Computed values

r2SCAN with hybrid band edges gives amorphous Al0.9Hf0.1O1.13N0.28 in contact with GaN (remark: a learned potential made the glass; this method failed a lab check: barrier for electrons) a conduction band offset (Al0.9Hf0.1O1.13N0.28 relative to GaN) of 1.953 eV.

r2SCAN with hybrid band edges predicts that amorphous Al0.8Si0.2O1.16N0.29 in contact with GaN (remark: a learned potential made the glass; this method failed a lab check: barrier for electrons) has a conduction band offset (Al0.8Si0.2O1.16N0.29 relative to GaN) of 2.946 eV.

r2SCAN+rVV10 with HSE06 band edges gives the La2BiO2(101)/GaP(100) interface (remark: this method failed a lab check: a barrier's change between two metals on one substrate) a ΦBn of 1.86 eV and a ΦBp of 0.35 eV.

r2SCAN+rVV10 with HSE06 band edges gives the Nb4AlC3(0001)/Ba3P14(011) interface (remark: this method failed a lab check: a barrier's change between two metals on one substrate) a ΦBn of 1.03 eV and a ΦBp of 1.41 eV.

r2SCAN with HSE06 band edges predicts that Nb3Au on F-terminated diamond(001) (remark: this method failed its lab check) has a ΦBn of 0.55 eV and a ΦBp of 4.74 eV.

r2SCAN with HSE06 band edges gives Mo5Si3 on a Si(111) substrate, with interfacial Pt (remark: this method failed its lab check) a ΦBn of 0.63 eV and a ΦBp of 0.49 eV.

r2SCAN+rVV10 with HSE06 band edges predicts that the V8N(100)/LaAsTe(001) interface (remark: this method failed a lab check: a barrier's change between two metals on one substrate) has a ΦBn of -0.21 eV and a ΦBp of 0.66 eV.

r2SCAN with HSE06 band edges gives TiSb on a 4H-SiC(0001) substrate (remark: this method failed its lab check) a ΦBn of 1.01 eV and a ΦBp of 2.13 eV.

r2SCAN with HSE06 band edges gives TiSi on an InGaAs2(110) substrate (remark: this method failed a lab check: a barrier's change between two contacts on one III–V crystal; this method failed a lab check: a barrier's change between two nitrides or other such compounds on Si or Ge) a ΦBn of -0.16 eV and a ΦBp of 0.68 eV.

r2SCAN+rVV10 with HSE06 band edges predicts that Tl(0001) on ZrO2(210) (polar orthorhombic hafnia structure) has a ΦBn of 1.66 eV.

r2SCAN with HSE06 band edges predicts that Zr3Co on a SiGe(110) substrate (remark: this method failed its lab check) has a ΦBn of 0.48 eV and a ΦBp of 0.55 eV.

r2SCAN+rVV10 with HSE06 band edges gives the Pd(110)/Rb2ZnCl4(010) interface (remark: this method failed a lab check: a barrier's change between two metals on one substrate) a ΦBn of 2.09 eV and a ΦBp of 3.87 eV.

r2SCAN with HSE06 band edges gives Lu3Si5 on an AlGaN2(0001) substrate (remark: this method failed its lab check) a ΦBn of 1.78 eV and a ΦBp of 2.41 eV.

r2SCAN with HSE06 band edges gives NiSb on a diamond(110) substrate (remark: this method failed its lab check) a ΦBn of 4.14 eV and a ΦBp of 1.16 eV.

r2SCAN with HSE06 band edges predicts that Cu3Se2 on a 3C-SiC(110) substrate (remark: this method failed its lab check) has a ΦBn of -0.14 eV and a ΦBp of 2.36 eV.

r2SCAN+rVV10 with HSE06 band edges gives the Mn5Ge3(0001)/t-ZrO2(101) interface (remark: this method failed a lab check: a barrier's change between two metals on one substrate) a ΦBn of 1.21 eV and a ΦBp of 4.48 eV.

r2SCAN with HSE06 band edges gives Sc5Si3 on a Ge(001) substrate a ΦBn of 0.38 eV and a ΦBp of 0.28 eV.

r2SCAN with HSE06 band edges predicts that LaB6 on an In2AsP(001) substrate (remark: this method failed its lab check) has a ΦBn of -0.26 eV and a ΦBp of 1.01 eV.

r2SCAN with HSE06 band edges gives Ti5Ge3 on an α-Ga2O3(11-20) substrate (remark: this method failed its lab check) a ΦBn of 0.50 eV and a ΦBp of 4.13 eV.

r2SCAN with HSE06 band edges gives HfC on a F-terminated diamond(110) substrate (remark: this method failed its lab check) a ΦBn of 0.44 eV and a ΦBp of 4.86 eV.

r2SCAN with HSE06 band edges gives PdTe2 on a 6H-SiC(0001) substrate (remark: this method failed its lab check) a ΦBn of 0.90 eV and a ΦBp of 2.00 eV.

r2SCAN with HSE06 band edges predicts that Fe on AlN(0001) (remark: this method failed its lab check) has a ΦBn of 2.76 eV and a ΦBp of 2.85 eV.

r2SCAN with hybrid band edges predicts that amorphous B0.7Sc0.3O1.5 on 4H-SiC (remark: a learned potential made the glass; this method failed a lab check: barrier for electrons) has a conduction band offset (B0.7Sc0.3O1.5 relative to 4H-SiC) of 1.803 eV.

r2SCAN with hybrid band edges predicts that amorphous B0.5Sc0.5O0.91N0.39 in contact with GaN (remark: a learned potential made the glass; this method failed a lab check: barrier for electrons) has a conduction band offset (B0.5Sc0.5O0.91N0.39 relative to GaN) of 2.363 eV.